{"formula": "yttrium scandium indium nitride (Y2ScInN4)", "sg": "Cmmm, no. 65", "case": "-2.4% biaxial strain in the (001) plane", "xc": "DFT-PBEsol", "volume per atom [Å³ per atom]": 13}
{"formula": "CsHgBiF6", "sg": "P3", "xc": "DFT-PBEsol", "volume per atom [Å³ per atom]": 16}
{"formula": "infinite-layer LaNiO2", "case": "-3% biaxial strain in the (100) plane", "xc": "hybrid DFT (HSE06)", "near-Fermi-level density of states (DOS, window half-width ≈ 0.2 eV) [states/eV per atom]": 0.057, "spin polarization near EF [%]": 68.32, "maximum site-projected spin moment [Bohr magnetons]": 1.005}
{"formula": "ordered CGe0.5Si3.5", "sg": "Imm2, no. 44", "xc": "PET-OMAD-S (machine-learned potential)", "K0 [GPa]": 116}
{"formula": "RbTlPdF3Br", "sg": "Pm, no. 6", "case": "+1% biaxial strain in the (001) plane", "xc": "vdW-DF", "total energy per atom referenced to zero strain [meV/atom]": 0.574, "direction-averaged in-plane stress σip (positive for tension) [GPa]": 0.366}
{"formula": "cesium strontium chloride (Cs2SrCl4)", "sg": "I4/mmm, no. 139", "case": "on the lattice of Cs2CaCl4", "xc": "PBE0", "theoretical band-gap energy [eV]": 7.2}
{"formula": "PtNi2Pb intermetallic", "sg": "I-4m2, no. 119", "xc": "DFT (r2SCAN)", "near-Fermi-level density of states (DOS, window half-width ≈ 0.2 eV) [states/eV per atom]": 0.772, "mean magnitude of the group velocity on the Fermi surface [10⁵ m/s]": 3.721}
{"formula": "B7P2As3Sb2", "sg": "R3m, no. 160", "xc": "DFT (r2SCAN)", "volume per atom [Å³ per atom]": 14}
{"formula": "cobalt aluminum indium germanide (Co4AlIn2Ge)", "sg": "Pmmm, no. 47", "case": "+4.5% biaxial strain in the (001) plane", "xc": "CHGNet 0.3.0 (machine-learned potential)", "volume per atom [Å³ per atom]": 14}
{"formula": "potassium tin sulfide (KSnS3)", "sg": "P-1, no. 2", "case": "-1.5% biaxial strain in the (001) plane", "xc": "DFT-PBEsol", "total energy per atom referenced to zero strain [meV/atom]": 1.088, "direction-averaged in-plane stress σip (positive for tension) [GPa]": -0.427}
{"formula": "cadmium zinc indium oxide (CdZnIn4O8)", "sg": "R3m, no. 160", "xc": "MACE-MPA-0 (machine-learned potential)", "K0 [GPa]": 131}
{"formula": "inverse perovskite Ti3InN", "xc": "hybrid DFT (HSE06)", "near-Fermi-level density of states (DOS, window half-width ≈ 0.4 eV) [states/eV per atom]": 0.800}
{"formula": "In2AlGa3As6", "sg": "P1", "case": "on the lattice of In2AlGa3P6", "xc": "PBE0", "theoretical minimum direct band gap [eV]": 2.570}
{"formula": "potassium calcium iodide (KCaI3)", "sg": "R-3, no. 148", "xc": "DFT-PBEsol", "K0 [GPa]": 13}
{"formula": "ReFe2Ni intermetallic", "sg": "P4/mmm, no. 123", "case": "at 2.5 GPa", "xc": "WC", "remark": "doubtful: it relaxed to a cell whose proportions differ from the given one's by over 8%", "total magnetic moment per atom [Bohr magnetons per atom]": 0.3}
{"formula": "ordered RuGe0.2Si0.8", "sg": "P4/mmm, no. 123", "xc": "LDA (VWN)", "near-Fermi-level density of states (DOS, window half-width ≈ 0.2 eV) [states/eV per atom]": 0.107}
{"formula": "copper cadmium titanium sulfide (Cu2CdTiS4)", "sg": "I-42m, no. 121", "case": "-1.5% uniaxial strain along [100], other dimensions held", "xc": "DFT-PBEsol", "theoretical band-gap energy [eV]": 0.7}
{"formula": "RhAuCu4 intermetallic", "sg": "F-43m, no. 216", "xc": "PET-MAD-S 1.6 (machine-learned potential)", "volume per atom [Å³ per atom]": 13}
{"formula": "Na3BaCa2P2Sb", "sg": "Amm2", "xc": "hybrid DFT (HSE06)", "remark": "doubtful: it includes the strain energy of another functional's geometry", "enthalpy of mixing ΔH_mix from the P-62m end members Na3Ba3P2Sb and Na3Ca3P2Sb [meV/atom]": 10.46}
{"formula": "GaScSeTe2", "sg": "R-3m, no. 166", "xc": "rVV10", "E_form [eV per atom]": -0.7}
{"formula": "niobium molybdenum silicide (NbMo2Si6)", "sg": "C222, no. 21", "case": "+2% biaxial strain in the (001) plane", "xc": "DFT (r2SCAN)", "remark": "without LO-TO splitting", "highest Γ-point phonon frequency [cm-1]": 421}
{"formula": "GaAl3SbAs3", "sg": "R3m", "case": "-3.6% uniaxial strain along [1-100]", "xc": "DFT (LDA)", "total energy per atom referenced to zero strain [meV/atom]": 10.45, "σ (uniaxial, tension positive) [GPa]": -3.862}
{"formula": "AlIn3P3Sb", "sg": "Pm, no. 6", "case": "-1.2% uniaxial strain along [100]", "xc": "DFT (r2SCAN)", "softest optical mode frequency at q = 0 (negative if unstable) [cm-1]": 48.79}
{"formula": "rhombohedral BiFeO3", "case": "+2% biaxial strain in the (10-10) plane", "xc": "DFT (r2SCAN)", "remark": "without LO-TO splitting", "highest Γ-point phonon frequency [cm-1]": 627, "experiment": "unstrained BiFeO3 (R3c): highest zone-centre phonon 598.84 cm⁻¹ (E mode, highest Raman-active mode)"}